Simulation summary

When rhombohedral SnSi6C2Ge5 (R3m) is calculated with GGA-PBEsol, the V/N is 19 A^3/atom.
We ran B3LYP on orthorhombic AgCuAl2Se4 (Pmm2) (remark: doubtful: it includes the strain energy of another functional's geometry) and found that its relative energy vs. I-42m ordering is -0.333 meV per atom.
We ran GGA-PBEsol on tetragonal LaAgIn5 (P4/mmm) and found that its bulk modulus B_0 is 60 GPa.
When hexagonal ZrAgZn (P-62m) is calculated with HSE, the V/N is 18 A^3/atom.
We ran r²SCAN on orthorhombic ScCoC2 (Amm2) and found that its computed bandgap energy is 0.0 eV.
We ran HSE on monoclinic PdSnSe4 (C2/m) (P-1 symmetry prior to optimization) and found that its computed minimum direct band gap is 0.905 eV.
We ran MACE-MPA-0 (machine-learned potential) on tetragonal ZrNi2Cd5 (I4/mmm) and found that its lowest Γ-point phonon frequency excluding acoustic modes (imaginary reported as negative) is 51.55 cm-1.
When monoclinic Ba2Zn2PBiO (Cm) is calculated with r2SCAN0, the computed bandgap energy is 1.7 eV.
When cubic MgNi2Ga (Fm-3m) is calculated with GGA-PBEsol, the elastic constant C44 is 94.66 GPa and the VRH Poisson's ratio is 0.357.
We ran PET-OMat-S (machine-learned potential) on tetragonal Os4IrCoSi2 (P-4m2) (remark: without LO-TO splitting) and found that its maximum zone-center phonon frequency (no LO-TO splitting) is 259 cm-1.
We ran GGA-PBEsol on tetragonal Lu2Pt2In (P4/mbm) (remark: doubtful) and found that its DOS near E_F (about ±0.2 eV) is 0.468 states/eV per atom.
We ran r²SCAN on tetragonal TiV3W8 (P-4m2) and found that its computed bandgap energy is 0.0 eV.
We ran MS-B86bl on tetragonal CdTa2Mo (P4/mmm) (fixed CdZr2Mo cell) (remark: doubtful) and found that its ⟨v_F⟩ is 2.515 10⁵ m/s.
When hexagonal MoPt5 (P-62m) is calculated with optB88-vdW, the DOS near E_F (about ±0.2 eV) is 1.203 states/eV per atom.
When tetragonal MgScIn6 (P4/mmm) is calculated with GGA-PBEsol, the bulk modulus B_0 is 54 GPa.
When rhombohedral Mg2RuFeO6 (R3) (ordered, space group R3, 54% unlike pairs) is calculated with HSE (remark: doubtful), the computed bandgap energy is 2.2 eV.
When trigonal YbHg2P2 (P-3m1) is calculated with GGA-PBEsol (remark: without LO-TO splitting), the maximum zone-center phonon frequency (no LO-TO splitting) is 231 cm-1.
We ran GGA-PBEsol on 3R-AgScO2 and found that its average electron effective mass is 0.58 m_e.
When trigonal ordered TaW4.5Mo0.5 (P-3m1) (+1.6% (11-20) biaxial strain) is calculated with PET-OMAD-S (machine-learned potential), the V/N is 16 A^3/atom.
We ran CHGNet 0.3.0+D3(BJ) (machine-learned potential) on Pt3SSe5 (P31m) (+1% uniaxial strain along [11-20]) (remark: doubtful: it relaxed to a cell whose proportions differ from the given one's by over 8%) and found that its V/N is 19 A^3/atom.
When rhombohedral TaNb2W4Ru (R-3m) is calculated with r²SCAN, the E_f is 0.0 eV per atom.
We ran mBEEF on tetragonal CdAl2Te4 (P-42m) and found that its V/N is 33 A^3/atom.
We ran SevenNet-l3i5 (machine-learned potential) on tetragonal Sr4Sb2S (I4/mmm) (remark: without LO-TO splitting) and found that its maximum zone-center phonon frequency (no LO-TO splitting) is 306 cm-1.
We ran N12 on tetragonal CsKNa2Mg4P4 (I4mm) and found that its E_f is -0.5 eV per atom.
When half-Heusler TiPtGe (F-43m) (+2.4% biaxial strain in the (110) plane) is calculated with PET-OMat-S (machine-learned potential), the total energy per atom referenced to zero strain is 15.29 meV per atom and the mean biaxial stress (tension positive) is 5.553 GPa.
We ran r2SCAN+D3(BJ) on CH7P7O4 (Pc) (+2% biaxial strain in the (100) plane) and found that its V/N is 15 A^3/atom.
We ran DFT-LDA on orthorhombic ZrTaAg8 (Cmmm) and found that its E_f is 0.1 eV per atom.
We ran PET-MAD-S 1.6 (machine-learned potential) on Ti3Ir2PdGaAl2 (Amm2) (remark: without LO-TO splitting) and found that its maximum zone-center phonon frequency (no LO-TO splitting) is 356 cm-1.
We ran SevenNet-0 (machine-learned potential) on tetragonal Ti4CuRh (P4/mmm) and found that its lowest Γ-point phonon frequency excluding acoustic modes (imaginary reported as negative) is 66.08 cm-1.
When cubic Cr6IrRh (Pm-3) (-2% (001) biaxial strain) is calculated with v2-sregTM, the DOS near E_F (about ±0.2 eV) is 1.488 states/eV per atom.
We ran SevenNet-l3i5 (machine-learned potential) on monoclinic ordered Mg0.25Hg0.75Se (Pc) and found that its isotropic aggregate V_S is 1.422 km/s and its Debye temperature Θ_D from the average sound velocity is 153.3 K.
When tetragonal VPd6In (P4/mmm) is calculated with optB88-vdW (remark: doubtful: it includes the strain energy of another functional's geometry), the E_f is -0.3 eV per atom.